{"formula": "second transition state in the aqueous cleavage of the Si-N bond of Si(OSiH3)(NH2)2-NHSiH3 (a cluster model of silicon oxynitride) by water", "case": "3 further explicit waters, in pure water, associative path; at this point: H transfer", "xc": "ωB97M-V/SMD//B3LYP-D4", "Wiberg index of the scissile Si–N bond to the leaving group": 0.51, "central Si atomic charge (IAO) [e]": 1.77, "leaving-nitrogen IAO charge [e]": -1.03}
{"formula": "gaseous ZrMeCl", "case": "name: chloro(methyl)zirconium", "xc": "ωB97M-V//ωB97X-D3(BJ)", "remark": "a ground state's spin is unsure; not a one-electron transition, so may not be a spectrum's first strong band", "Zr 4d character of the vertically ionized orbital [%]": 91, "ionized-orbital character not attributable to occupied free-atom shells (vertical ionization) [%]": 7, "root-mean-square orbital radius r_rms of the electron removed by vertical ionization [angstrom]": 1.4}
{"formula": "Si dangling bond back-bonded to three O atoms near the interface of SiO2 on Si0.75Ge0.25(001) strained to Si", "case": "3.6 Å into the amorphous SiO2 from interface 2, total charge 0, reaction: Si-H + H2O → Si-OH + H2", "xc": "r2SCAN + transition-state theory with a kT/h prefactor", "remark": "one path at one site in one model; not checked against measurements", "common logarithm of the forward rate coefficient in s⁻¹, with zero-point correction, at 125 °C": -4.3, "common logarithm of the forward rate coefficient in s⁻¹, with zero-point correction, at 400 °C": 3.0}
{"formula": "cubic molybdenum (Mo)", "sg": "Im-3m, no. 229", "case": "suspended (100)-oriented film, 0.63 nm in thickness,, 4 atomic layers thick, top surface covered by an ordered hydrogen overlayer at 10.1 atoms nm⁻², T = 300 K, current ∥ [001]", "xc": "PBEsol on rescaled r2SCAN geometries", "remark": "not checked against measurements", "width-normalised ballistic conductance for a chemical potential shift of -0.2 eV [G₀/nm]": 10.3, "width-normalised ballistic conductance for a chemical potential shift of -0.1 eV [G₀/nm]": 9.65, "width-normalised ballistic conductance for a chemical potential shift of +0.1 eV [G₀/nm]": 7.95, "width-normalised ballistic conductance for a chemical potential shift of +0.2 eV [G₀/nm]": 7.06}
{"formula": "pair of neutral Mg and Nb atoms in vacuum", "case": "zero of energy at infinitely separated atoms, lowest electronic state obtained", "xc": "scalar-relativistic LDA", "remark": "not checked against measurements", "E_int at R = 0.2 Å [eV]": 9217.2, "E_int at R = 0.25 Å [eV]": 5690.8, "E_int at R = 0.3 Å [eV]": 3702.9, "E_int at R = 0.35 Å [eV]": 2536.0, "E_int at R = 0.4 Å [eV]": 1815.8, "E_int at R = 0.45 Å [eV]": 1338.7}
{"formula": "amorphous Si3N4 film surface with NH2 and NH site densities of 4.3 and 4.3 nm⁻², respectively", "case": "bis(ethylcyclopentadienyl)ruthenium adsorbed on a full inhibitor layer of hexafluoroacetylacetone (enol) (bound by Hhfac + NH2* → C5HO2F6* + NH3; 1.7 per nm²), less one molecule per cell,, 1.16 nm² supercell", "xc": "rev-vdW-DF2//r2SCAN+rVV10", "remark": "not checked against measurements; one patch of a glass that a learned potential made; the slab has a lower form", "adsorption energy of the intact molecule, negative when bound [eV]": -1.08}
{"formula": "phosphosilicate glass with one P to eight Si (modelled as Si32P4O74)", "case": "reaction Si-O + HCl → Si-Cl + H-O of one molecule with one Si-O bond, lowest found in a search over such bonds", "xc": "r2SCAN+rVV10", "remark": "this method missed its lab check on reaction energies; the glass is a bond-switching model", "reaction energy relative to the gas-phase molecule and the pristine glass (negative = exothermic) [eV]": -0.27}
{"formula": "cyclo[C(CCH2)CHCHCHCH] on the Ni termination of δ-Ni2Si(100) (cell axes b < a < c)", "xc": "rev-vdW-DF2", "shortest adsorbate-to-substrate C–Ni bond distance [angstrom]": 1.98, "longest carbon-carbon bond length in the adsorbate [angstrom]": 1.46}
{"formula": "one Ru atom on substrate-free monolayer 1H-WS2 with an isolated O_S point defect in the top S sublayer", "case": "as adsorbed, bottom-side approach", "xc": "r2SCAN+rVV10", "remark": "this method missed its lab check", "height above the mid-plane of the sheet [angstrom]": -2.74}
{"formula": "an isolated pair of neutral Ge and Bi atoms", "case": "lowest electronic state found, the interaction energy over the bare nuclei's repulsion", "xc": "scalar-relativistic r2SCAN", "remark": "not checked against measurements", "interatomic screening function at 0.35 Å separation": 0.0839, "interatomic screening function at 0.4 Å separation": 0.0663, "interatomic screening function at 0.45 Å separation": 0.0528, "interatomic screening function at 0.5 Å separation": 0.0419, "interatomic screening function at 0.6 Å separation": 0.0268, "interatomic screening function at 0.7 Å separation": 0.0180}
{"formula": "gaseous GeCl3(OPh)", "case": "name: trichloro(phenoxy)germane", "xc": "binary-encounter-Bethe (BEB) theory on Hartree-Fock orbitals with an ωB97M-V threshold", "remark": "not checked against measurements", "total electron impact ionisation cross-section at 70 eV [Å²]": 24.1, "total electron impact ionisation cross-section at 100 eV [Å²]": 23.6, "total electron impact ionisation cross-section at 200 eV [Å²]": 18.8, "total electron impact ionisation cross-section at 500 eV [Å²]": 11.0, "total electron impact ionisation cross-section at 1000 eV [Å²]": 6.67}
{"formula": "CHCCHC(C)CHC* dissociation into CCHC(C)CHC* and CH* on Ru(10-11)", "xc": "r2SCAN+rVV10//rev-vdW-DF2", "remark": "not checked against measurements", "ΔE_rxn (species adsorbed separately) [eV]": -1.11}
{"formula": "reaction MoO2Cl2* + Si* → MoO2Cl* + SiCl* on Mo/Si-terminated tetragonal MoSi2(110)", "xc": "RPBE//rev-vdW-DF2", "E_TS − E_IS, with the reactants adsorbed separately as the initial state [eV]": 0.74}
{"formula": "gas-phase reaction ZrH(OMe)3 → Zr(OMe)3 + H", "xc": "a collision-limit estimate on CCSD(T)//PBE0-D3(BJ)", "remark": "not checked against measurements", "upper limit of log10 k∞ (k∞ in s⁻¹) at 200 °C": -17.2, "upper limit of log10 k∞ (k∞ in s⁻¹) at 300 °C": -11.1, "upper limit of log10 k∞ (k∞ in s⁻¹) at 400 °C": -6.9}
{"formula": "monoclinic (P21/c) Hf0.5Zr0.5O2 with Sr on 3.12% of the cation sites and compensating vacancies on 1.56% of the O sites", "case": "stress-free, one quasi-random Zr16Hf15SrO63 cell", "xc": "HSE06", "remark": "not checked against measurements", "average high-frequency dielectric constant ε_∞": 4.34}
{"formula": "B2H6 on the siloxane-terminated α-quartz SiO2(0001) surface", "case": "non-dissociative adsorption, θ = 0.70 nm⁻²", "xc": "rev-vdW-DF2//r2SCAN+rVV10", "remark": "not checked against measurements", "adsorbate binding energy E_b (more negative = stronger binding) [eV]": -0.24}
{"formula": "loss of Br⁻ from TaCl4Br on gas-phase electron attachment to leave neutral TaCl4", "xc": "PBE0-D3(BJ)//ωB97X-D3(BJ)", "remark": "not checked against measurements", "E_th (thermochemical, 0 K) [eV]": -0.29}
{"formula": "solid Zr(C5Me5)(BH4)3", "case": "molecular solid crystallizing in P-1, primitive cell containing 2 formula units", "xc": "rev-vdW-DF2", "dens. [g/cm³]": 1.263}
{"formula": "cubic Li2AgSn intermetallic", "sg": "F-43m, no. 216", "xc": "RPBE", "remark": "not checked against measurements", "spin-summed Fermi surface area [Å⁻²]": 24.2, "average carrier speed at the Fermi level [×10⁵ m/s]": 10.1, "DOS at E_F [states/(eV atom)]": 0.284}
{"formula": "non-crystalline Al2O3 with 7.2 surface OH groups per square nanometer", "case": "reaction O-H* + Mo(PhEt)2 → O-Mo(PhEt)(PhEt·H)* (Mo(PhEt)2 = bis(ethylbenzene)molybdenum) at a full inhibitor layer of butylphosphonic acid (bound by BuPO3H2 + OH* → PC4H10O3* + H2O; 5.4 per nm²), less one molecule per cell,, 1.11 nm² supercell", "xc": "rev-vdW-DF2//r2SCAN+rVV10", "remark": "not checked against measurements; from a constrained structure, not a true saddle; one patch of a glass that a learned potential made; the reference layer relaxed to a lower form; the slab has a lower form", "ΔE_TS (vs. separated reactants) [eV]": 8.06, "shift of the transition-state energy by the inhibitor, inhibited less uninhibited surface, each at its best site [eV]": 7.59}
{"formula": "hexagonal rhenium nitride (Re2N)", "sg": "P63/mmc, no. 194", "case": "at the r2SCAN equilibrium geometry", "xc": "r2SCAN + SOC + Boltzmann transport with a constant mean free path", "remark": "the same calculation in r2SCAN missed its lab check", "ordinary Hall coefficient R_0 at 295 K in a weak field parallel to a (negative for electron-like carriers) [×10⁻¹⁰ m³/C]": -0.988, "R_H (ordinary, B → 0, B ∥ c, T = 295 K, negative if electron-like) [×10⁻¹⁰ m³/C]": -2.05, "orientationally averaged weak-field ordinary Hall coefficient at 295 K [×10⁻¹⁰ m³/C]": -1.34}
{"formula": "SiO2 on Si(001)", "case": "Si dangling bond (backed by three Si, a model of the Pb1 centre) near the interface, 0.6 Å into the Si from interface 2, total charge 0, reaction: Si-H + NH3 → Si-NH2 + H2", "xc": "RPBE", "remark": "one path at one site in one model; an end point may not be fully relaxed; more than one step, with one saddle converged; the path dips below its start; not checked against measurements", "forward reaction barrier [eV]": 0.64}
{"formula": "gas-phase EI fragmentation pathway PdH2 + e⁻ → PdH + H⁺ + 2e⁻", "xc": "CCSD(T)//ωB97X-D3(BJ)", "remark": "not checked against measurements; a species has a lower, rearranged form", "E_th (thermochemical, 0 K) [eV]": 14.68}
{"formula": "amorphous Si3N4 with 4.3 NH2 and 4.3 NH per nm² versus amorphous SiO2 with 4.1 OH per nm²", "case": "initial uptake of MoCl5 after the inhibitor acetylacetone (enol) (100 Pa; a full layer wherever it stays), precursor at 10 Pa", "xc": "transition-state theory on optB88-vdW//r2SCAN+rVV10 (no better than guessing on published processes)", "remark": "r2SCAN+rVV10 missed its lab check on sticking probabilities; first steps on ideal surfaces, not a film's selectivity; one patch of a glass that a learned potential made; the limits are for a further step that takes 1 s or no time; the slab has a lower form; this approach missed its lab check on selectivity; uptake on Si3N4 may be too high; uptake on SiO2 may be too low", "lower bound on log₁₀(r_Si3N4/r_SiO2) at 250 °C": -52.2, "lower bound on log₁₀(r_Si3N4/r_SiO2) at 400 °C": -41.5, "lower bound on log₁₀(r_Si3N4/r_SiO2) at 550 °C": -34.4, "log10 of the Si3N4/SiO2 uptake rate ratio, upper limit, at 250 °C": -30.2, "log10 of the Si3N4/SiO2 uptake rate ratio, upper limit, at 400 °C": -24.4, "log10 of the Si3N4/SiO2 uptake rate ratio, upper limit, at 550 °C": -20.4}
{"formula": "Ga", "sg": "Cmcm", "case": "r2SCAN structure, axes a < c < b", "xc": "HSE06", "remark": "the lattice has imaginary phonons at 295 K in one or more functionals", "Sharvin conductance per unit area through the (001) plane [×10¹⁵ S/m²]": 1.24, "Sharvin conductance per unit area through the (100) plane [×10¹⁵ S/m²]": 0.919, "Sharvin conductance per unit area through the (010) plane [×10¹⁵ S/m²]": 0.985, "Sharvin conductance per unit area through the (110) plane [×10¹⁵ S/m²]": 0.935, "Sharvin conductance per unit area through the (101) plane [×10¹⁵ S/m²]": 1.11, "Sharvin conductance per unit area through the (011) plane [×10¹⁵ S/m²]": 1.17}
{"formula": "hexagonal zirconium diboride (ZrB2)", "sg": "P6/mmm, no. 191", "case": "Ni impurity, rich conditions defined by equilibrium with the elemental solids or by vacancy formation energies falling to zero, other intermetallic or compound phases disregarded", "xc": "r2SCAN", "remark": "this method missed its lab check; may not be converged with the cell's size; this route is in doubt", "equilibrium activation energy for diffusion by the Zr vacancy mechanism, relative to its most stable site (Zr-rich limit) [eV]": 13.72, "B-rich equilibrium activation enthalpy of diffusion via V_Zr, with its most stable site as the zero of energy [eV]": 6.25}
{"formula": "the first intermediate in the aqueous cleavage of the Si-N bond of Si(NH2)(OH)2-N(SiH3)2 (a cluster model of silicon nitride) by HF", "case": "3 further explicit waters, etchant at 1 mol/L, associative path; at this point: adduct", "xc": "ωB97M-V/SMD//B3LYP-D4", "Wiberg index of the scissile Si–N bond to the leaving group": 0.65, "central Si atomic charge (IAO) [e]": 1.86, "leaving-nitrogen IAO charge [e]": -1.35, "bond order (Wiberg) of the new Si–F linkage": 0.51}
{"formula": "silicon (Si)", "case": "potassium diffusing interstitially, path: the lowest for long-range travel, charge +1", "xc": "PBEsol", "remark": "the same calculation in r2SCAN missed its lab check", "ΔV_m (> 0 if the migration barrier rises under compression) [Å^3]": 1.4, "strain derivative of the migration barrier for biaxial strain in the (001) plane (tensile positive) [meV/%]": -10, "smallest signed change in migration barrier per unit tensile strain over all orientations, uniaxial stress along [110] [meV/%]": -73, "max. dE_m/dε over orientations (uniaxial stress ∥ [110], tensile ε > 0) [meV/%]": 64}
{"formula": "gas-phase dissociation SiMe2(SiMe3) → SiMe(SiMe3) + CH3", "xc": "PBE0-D3(BJ)//ωB97X-D3(BJ)", "remark": "not checked against measurements", "bond cleavage energy at 0 K [eV]": 3.08}
{"formula": "gas-phase reaction WF6 + SiH3OH → W(OSiH3)F5 + HF", "case": "second reactant: a molecular model of a lone silanol, in its smallest model; surface modeled: silica", "xc": "PBE0-D3(BJ)//ωB97X-D3(BJ)", "remark": "not checked against measurements", "enthalpic barrier at 298 K from infinitely separated reactants along the singlet reaction path [kJ/mol]": 54.6}
{"formula": "reaction Ta(N(CH3)2)2(NH3)* → Ta(HN(CH3)2)(N(CH3)2)(NH2)* on N-terminated ε-TaN(10-11)", "xc": "RPBE//rev-vdW-DF2", "activation energy from the adsorbed reactant [eV]": 0.85}
{"formula": "hydrogenated amorphous silicon carbonitride (SiCN:H) with 39% H (modelled as Si36N22C28H54)", "case": "reaction Si-C + H2 → Si-H + H-C of one molecule with one Si-C bond, at one 1.92 Å bond picked for a low transition state, with the attacked Si bonded to 2 N and 2 C, and the leaving C to 1 H and 3 Si at angles of 93°, 102° and 146° to the bond", "xc": "r2SCAN on r2SCAN+rVV10 geometries", "remark": "not checked against measurements; the glass is a bond-switching model", "ΔE(free molecule + empty glass → pre-reaction complex) [eV]": -0.03}